fluorinated α-Al2O3(0001), with 15.3 F per nm², ligand transfer F* + SiCl4 → Cl* + SiFCl3, which hands Cl to a top Al atom (originally bonded to 3 O and 3 F; already with 2 Cl in place of as many F), 1.37 nm² cell by r2SCAN+rVV10 (remark: a surface atom is also pulled from its site; the product has a lower form) → difference in zero-point vibrational energy between the separated products and the separated reactants -0.03 eV
platinum silicide (Pt₂Si) in I4/mmm, suspended (112)-oriented film, 0.2 nm in thickness,, 1 atomic layer by PBEsol + non-self-consistent spin-orbit coupling on rescaled r2SCAN geometries → density of states at the Fermi level 1.03 states/(eV atom)
amorphous indium gallium oxide with an atomic In:Ga ratio of 1:5, O atom (bonded to 3 Ga; 3.16 Å from the defect) at an O vacancy (charge 0; the missing O was bonded to 3 Ga; nearest metals Ga at 1.7 Å, Ga at 2.2 Å, Ga at 2.2 Å, Ga at 3.4 Å and Ga at 3.5 Å) by DFT-r2SCAN (remark: such values missed their lab check; a learned potential made the glass; includes a lasting rearrangement of the glass) → ¹⁷O NMR quadrupolar coupling parameter C_Q 5.46 MHz, EFG asymmetry parameter η 0.36
rock salt GaN with Be on 25% of the cation sites and Hf on 25% of the cation sites, stress-free, one quasi-random Ga24Be12Hf12N48 cell by r2SCAN+rVV10 → effective coordination number of Ga 5.0, average bond length of Ga 2.076 Å, effective coordination number of Hf 5.6, average bond length of Hf 2.170 Å, effective coordination number of Be 3.0, average bond length of Be 1.697 Å
adsorbate-free β-Ga₂O₃(010), C atom (in C2H5Zn; bonded to 2 H, C and Zn) of reacted ZnEt2 (split into C2H5Zn (on Ga and O) and C2H5 (on Ga)), coverage 0.73 per nm² by PBEsol ΔSCF on r2SCAN+rVV10 geometries (remark: its lab check passed, but had no case like this; the surface is metastable, as it has a lower form; other products may be lower) → C 1s BE (vs. E_vac of the adsorbate-free surface, one-point calibration to experiment) 290.79 eV
dissociation step *CH₃N(CH₃)CH₂CH₂NCH₂ → *CH₃N(CH₃)CH₂CH₂N + *CH₂ on the (110) facet of CoSi₂ terminated by both Co and Si by rev-vdW-DF2 (remark: not checked against measurements) → surface reaction energy ΔE, each adsorbate in its own cell -0.88 eV
HCHO(a) → HCO(a) + H(a) on Ru(0001) precovered with 0.6 p-cymene/nm², 1.59 nm² cell, cymene: p-cymene by r2SCAN+rVV10//rev-vdW-DF2 (remark: the same calculation in rev-vdW-DF2 missed its lab check on clean surfaces' barriers; any barrier to entering the layer is left out) → Ea,app (from the gas-phase reactant) -1.57 eV
monoclinic ZrO2 in P21/c, Ag on Zr's site, net spin 0 μB at charge +1 and 1 μB at charge 0 by DFT-HSE06 (remark: the same atoms are lower as another defect; the spin is unsure; one charge is never the lowest (negative U)) → trap level Et − Ev (0/+) 1.70 eV, donor ionization energy (0/+) 3.59 eV
molybdenum phosphide (MoP) in P6̄m2, vacancy-assisted Bi migration, on P's site, paired with a vacancy of P by DFT-r2SCAN → net Bader charge of the Bi atom in the transition state -0.13 e, magnetic moment of Bi at the transition state 0 μ_B, relaxation volume ΔV_rel at the transition state 11.5 Å³, closest Bi-Mo contact in the saddle-point configuration 2.50 Å, closest Bi-P contact in the saddle-point configuration 2.58 Å
hydrolytic cleavage of the silicon–carbon bond of the low-k organosilicate model compound Si(OH)₃-CH₃ by H₃O⁺ in aqueous acid, 4 further explicit waters, etchant at 1 mol/L, dissociative path by ωB97M-V/C-PCM//B3LYP-D4 (remark: this method missed its lab check; a structure keeps a stray imaginary mode; probably too high, as the hydronium must stay beside the bond) → largest free energy barrier at 25 °C measured from the reactants or any preceding minimum 165.4 kJ mol⁻¹, log10 of the per-bond transition state theory rate in s⁻¹ at 25 °C in 1 M etchant -16.2
a shorted capacitor of tetragonal (P4mm) BaTiO3 (001) between Pt(001) electrodes, 17 cation planes thick, ending in TiO2, fcc Pt strained to fit the film, abrupt single-domain model, with Hf in place of all the outermost cations at its top interface, polarized toward the top interface, reached by spontaneous reversal from the opposite polarity by r2SCAN+rVV10 (remark: not checked against measurements) → zero-field polarization Pz of the local structure in the middle of the film 35.9 μC cm⁻², displacement field D in the middle of the film 36.2 μC cm⁻², relative change in out-of-plane lattice spacing from bulk to film center at the same in-plane lattice 0.2 %, average out-of-plane polar off-centering of cations relative to anions in the bulk 0.14 Å
Zn2SnO4 (P4122) with Ti on 6.25% of the Zn sites (1.5×10²¹ cm⁻³), periodic array of neutral dopants, site beside 6 O, at the undoped r2SCAN lattice, site symmetry 2, no spin-orbit coupling by LAK on r2SCAN geometries (remark: not checked against measurements; the Fermi level is uncertain) → height of the Fermi level above the conduction band bottom 1.327 eV
unsupported 6-cation-layer (111) slab cleaved from ferroelectric o-Hf₀.₅Zr₀.₅O₂ (Pca21), polar axis c, Hf and Zr in alternate planes, with 1 × (OH⁻ added on the positive face and H⁺ added on the negative face), doped with 1 Ti for Hf per 45 Å² cell, dopants in the outermost cation layer at the polarization's positive face by r2SCAN+rVV10 (remark: this method missed its lab check) → titanium segregation energy E_seg (zero at mid-film, negative = more stable) -0.389 eV per Ti
Cu-Al compound Cu₂Al₃ in P3̄m1, suspended (112̄0)-oriented film, 0.61 nm in thickness,, 3 atomic layers by PBEsol on rescaled r2SCAN geometries → density of states at the Fermi level 0.280 states/(eV atom)
ordered In₀.₅Al₀.₅P in P4̄m2, Ru replacing Al (Ru_Al) by DFT-HSE06 → emission linewidth at 300 K for hole capture by the -1 charge state 0.29 eV
ZnO:V (P6₃mc) with [V] = 5.9×10²⁰ cm⁻³ (1.39% of Zn sites), periodic array of neutral dopants, at the undoped r2SCAN lattice, no spin-orbit coupling by LAK on r2SCAN geometries (remark: not checked against measurements) → electron Fermi energy (EF − Ec) from the unperturbed host band structure at the same carrier concentration 0.835 eV, D(EF) for rigid bands of the pure host at matched electron density 1.4e+21 per eV per cm³
wurtzite GaN with 4.17% Ca and 4.17% Ge on the cation sublattice, stress-free, one quasi-random Ga44Ca2Ge2N48 cell by DFT (LDA) (remark: not checked against measurements) → static relative permittivity εr normal to c at constant strain 9.94, static relative permittivity εr along c at constant strain 10.93
tungsten carbide (WC) in P6̄m2, suspended (0001)-oriented film, 0.71 nm in thickness,, 5 atomic layers, both faces W-terminated, with 6.8 Cl atoms/nm² adsorbed in an ordered layer on the top face by DFT-r2SCAN → relaxed d_1,2 (top layer = 1) 1.348 Å, relaxed d_2,3 (top layer = 1) 1.451 Å, relaxed d_3,4 (top layer = 1) 1.428 Å
Si(110):H (1 H per top Si), etch step (*Si)(*SiH)2Si• + NF3(g) → (*Si)(*SiH)2SiF + NF2(g) (the dangling bond taking F from NF3), 1.25 nm² cell by transition-state theory on r2SCAN+rVV10 (remark: this method missed its lab check on barriers; semilocal DFT tends to lower or remove radicals' barriers) → log10 of the forward rate per vacant site (s⁻¹) from the gas at a reactant partial pressure of 1 Torr and 25 °C 3.1, log10 of the forward rate per vacant site (s⁻¹) from the gas at a reactant partial pressure of 1 Torr and 250 °C 3.2, log10 of the forward rate per vacant site (s⁻¹) from the gas at a reactant partial pressure of 1 Torr and 600 °C 3.4, log base 10 of the per-second reaction rate constant of the adsorbed species at 25 °C 11.5
the reaction Ru(OH)* → Ru* + OH* on Al/Ru-terminated RuAl(110) by optB88-vdW//rev-vdW-DF2 (remark: the same calculation in rev-vdW-DF2 missed its lab check) → ETS − EIS, with the adsorbed reactant as initial state 0.49 eV
amorphous indium gallium oxide with an atomic In:Ga ratio of 1:1, O atom (bonded to 1 In and 2 Ga; 3.28 Å from the defect) at an O vacancy with one H 3.3 Å away (charge -1; as H on metal; the missing O was bonded to 1 In and 2 Ga; the metals nearest to the vacant site are In at 1.5 Å, Ga at 1.7 Å, Ga at 2.7 Å, Ga at 3.5 Å and In at 3.7 Å) by DFT-r2SCAN (remark: such values missed their lab check; a learned potential made the glass; metals trap two of the electrons, and in HSE06 such forms are almost never as stable as charge +1) → ¹⁷O NMR quadrupolar coupling parameter C_Q 5.15 MHz, EFG asymmetry parameter η 0.73
ordered Hf₀.₅Zr₀.₅O₂ in Pc, complex formed by the Hf vacancy and W replacing Hf (V_Hf–W_Hf), polar orthorhombic phase, Hf and Zr in alternate (001) planes, charge -3, spin 1/2, about C1 symmetry, nucleus: Zr with 7 O at 2.04 to 2.27 Å, 3.49 Å from the atom with the most spin by DD-PBE0 on HSE06 geometries (remark: not checked against measurements) → quadrupolar coupling constant of ⁹¹Zr 22.7 MHz
initially bare MgO(100), after replacing 0.7 O per nm² by S, 1.41 nm² cell by rev-vdW-DF2//r2SCAN+rVV10 → vacuum level shift relative to the unmodified surface, referenced to the electrostatic potential deep in the slab 0.44 eV
amorphous gallium zinc oxide with an atomic Ga:Zn ratio of 1:5, Zn atom (with a share of the trapped electrons; neighbours O at 1.92 and 2.15 Å; nearest metal Zn at 2.45 Å; 2.73 Å from the defect) at interstitial H (charge -1; as a hydroxyl; nearest metals Ga at 2.4 Å, Zn at 2.6 Å, Zn at 2.7 Å, Zn at 2.8 Å and Zn at 2.8 Å) by HSE06 on r2SCAN geometries (remark: such values missed their lab check; a learned potential made the glass; metals trap two of the electrons, and in HSE06 such forms are almost never as stable as charge +1; includes a lasting rearrangement of the glass; the sign means little, as η is near 1) → ⁶⁷Zn quadrupole coupling constant (C_Q) -40.1 MHz, EFG asymmetry parameter η 0.92